trigonal F6 Li1 Tl1 Zr1 (No. 163); DFT (r2SCAN); convex hull distance ΔE_hull 44 meV/atom; E_coh 5.01 eV per atom; density ρ 4.51 g/cm^3; formation energy E_f calculated with spin–orbit coupling (SOC) -3.360 eV per atom
hexagonal Al3 In2 Rh1 Y3 (No. 189); DFT (r2SCAN); bare Drude plasma energy 3.10 eV; minimum unscreened ħω_p over polarizations 2.90 eV; lowest-energy plasmon 13.57 eV; opaque-surface solar absorptance α_sol 48 %; luminous transmittance of a 10 nm thick film 27 %; width of the hyperbolic frequency range 0.00 eV
orthorhombic Au1 Ca1 Mg4 (No. 51); DFT (r2SCAN); imaginary part of the interband dielectric function at 3 eV 4.3; imaginary part of the interband dielectric function at 5 eV 2.1
SrMgAu2 (Pnma); DFT (r2SCAN); ρλ along the worst axis 28.1 ×10⁻¹⁶ Ω m²
ThB12H12 (Cc); hybrid DFT (HSE06); max abs(m) in Th atomic spheres 0.47 Bohr magnetons
tetragonal Au1 Mg3 Pt2 (No. 123); DFT (r2SCAN); ΔEf -0.8 eV per atom
Sr6NiPd (P-31c); DFT (r2SCAN); magnetic moment per atom 0.0 Bohr magnetons per atom
orthorhombic Fe1 Mn2 Sn1 (No. 44); DFT (r2SCAN); electron occupation of the 3d subshell per manganese atom 5.7; occupied Mn 3d band centre relative to EF -2.95 eV; electron occupation of the 3d subshell per iron atom 6.8; occupied Fe 3d band centre relative to EF -2.52 eV; electron occupation of the 5s subshell per tin atom 1.5; occupied Sn 5s band centre relative to EF -8.62 eV